First-principles data

With DFT-HSE06, we obtain for the (111) surface of YbIn3 (Pm-3m) (13.2 Å film) (remark: doubtful: it includes the strain energy of another functional's geometry) a surface energy of 0.7 J/m².

With DFT-PBEsol, we obtain for the (001) surface of WCr (Imma) (4.3 Å film) a surface energy of 3.3 J/m².

With DFT-r2SCAN, we obtain for the (10-10) surface of Ca4In3 (R-3) (8.3 Å film) a surface energy of 0.7 J/m².

With HSE12s, we obtain for the (001) surface of monoclinic Ga4Au2Sc3 (C2/m) (7.3 Å film) (remark: doubtful: it includes the strain energy of another functional's geometry) a surface energy of 1.2 J/m².

With DFT-r2SCAN, we obtain for the (101) surface of tetragonal SnV2 (I4/mmm) (6.1 Å film) a surface energy of 2.0 J/m².

Calculations on the (100) surface of tetragonal MgBaAsF (P4/nmm) (10.9 Å film) with N12-SX (remark: doubtful: it includes the strain energy of another functional's geometry) yield a surface energy of 0.8 J/m².

With DFT-r2SCAN, we obtain for the (001) surface of monoclinic Ca2SiO4 (C2/c) (8.9 Å film) a surface energy of 0.8 J/m².

Calculations on the (101) surface of Ni5Cu (P4/mmm) (4.8 Å film) with PBEsol+SOC yield a surface energy of 2.5 J/m².

Calculations on the (100) surface of orthorhombic Sn3Mg4 (Immm) (8.1 Å film) with r2SCAN+SOC (remark: doubtful: it includes the strain energy of another functional's geometry) yield a surface energy of 0.6 J/m².

With DFT (LDA), we obtain for the (100) surface of tetragonal GaIn2P2Sb (I-4m2) (6.3 Å film) (remark: doubtful: it includes the strain energy of another functional's geometry) a surface energy of 0.7 J/m².

With DFT-PBEsol, we obtain for the (001) surface of monoclinic Pt3Ge2Si2 (C2/m) (10.0 Å film) a surface energy of 1.3 J/m².

With TM, we obtain for the (100) surface of HfGeSi2O8 (Cmm2) (9.2 Å film) (remark: doubtful: it includes the strain energy of another functional's geometry) a surface energy of 1.3 J/m².

Calculations on the (001) surface of Ag4ZnIn2 (C2/m) (14.6 Å film) with r2SCAN+SOC (remark: doubtful: it includes the strain energy of another functional's geometry) yield a surface energy of 0.6 J/m².

With r2SCAN+SOC, we obtain for the (0001) surface of trigonal Sn6PtSr2 (P-3m1) (12.0 Å film) (remark: doubtful: it includes the strain energy of another functional's geometry) a surface energy of 0.7 J/m².

Calculations on the (10-10) surface of trigonal K2CsAt3 (P-3m1) (4.5 Å film) with DFT-PBEsol yield a surface energy of 0.2 J/m².

With DFT-HSE06, we obtain for the (11-20) surface of rhombohedral Ga2PtBa (R-3m) (4.3 Å film) (remark: doubtful: it includes the strain energy of another functional's geometry) a surface energy of 0.7 J/m².

With DFT-PBEsol, we obtain for the (010) surface of monoclinic NiCoTe4 (C2/m) (5.7 Å film) a surface energy of 0.8 J/m².

With DFT-HSE06, we obtain for the (100) surface of orthorhombic HfCaS3 (Pnma) (13.9 Å film) a surface energy of 0.6 J/m².

With SevenNet-l3i5 (machine-learned potential), we obtain for the (001) surface of monoclinic AuPdBa4 (C2/c) (9.5 Å film) a surface energy of 0.1 J/m².

Calculations on the (100) surface of tetragonal PtZr2Ge2 (P4/mbm) (13.1 Å film) with HISS (remark: doubtful: it includes the strain energy of another functional's geometry) yield a surface energy of 1.8 J/m².

With PET-MAD-S 1.6 (machine-learned potential), we obtain for the (0001) surface of rhombohedral Sn2Se3 (R-3c) (6.5 Å film) a surface energy of 0.1 J/m².

Calculations on the (10-10) surface of Hf3IrAu2Al3 (P-62m) (11.6 Å film) with PET-OMAD-S (machine-learned potential) yield a surface energy of 1.9 J/m².

With MACE-MPA-0 (machine-learned potential), we obtain for the (11-20) surface of rhombohedral In4CuPt2 (R-3m) (10.7 Å film) a surface energy of 0.7 J/m².

Calculations on the (010) surface of monoclinic NaSO2Br (P21/m) (11.0 Å film) with DFT-HSE06 (remark: doubtful: it includes the strain energy of another functional's geometry) yield a surface energy of 0.1 J/m².

With PET-OMAD-S (machine-learned potential), we obtain for the (100) surface of orthorhombic ZnCd2SeTe2 (Cmc21) (19.8 Å film) a surface energy of 0.3 J/m².

With SevenNet-l3i5 (machine-learned potential), we obtain for the (001) surface of orthorhombic Ca2GeS4 (Fddd) (7.5 Å film) a surface energy of 0.4 J/m².

Calculations on the (100) surface of monoclinic CrTa5 (C2/m) (9.7 Å film) with DFT-PBEsol yield a surface energy of 2.7 J/m².

Calculations on the (100) surface of tetragonal AlNaI4 (I-4) (10.7 Å film) with DFT-PBEsol yield a surface energy of 0.0 J/m².

With r2SCAN+SOC, we obtain for the (11-20) surface of RuTlF6 (R-3m) (3.9 Å film) (remark: doubtful: it includes the strain energy of another functional's geometry) a surface energy of 0.1 J/m².

Calculations on the (010) surface of orthorhombic Zn2CdTe3 (Imm2) (13.2 Å film) with HISS (remark: doubtful: it includes the strain energy of another functional's geometry) yield a surface energy of 0.3 J/m².

With PET-OMat-S (machine-learned potential), we obtain for the (001) surface of orthorhombic ZnNi5Pt6 (Immm) (11.4 Å film) a surface energy of 2.1 J/m².

Calculations on the (001) surface of orthorhombic NbScB3 (Cmcm) (7.8 Å film) with DFT-r2SCAN yield a surface energy of 3.3 J/m².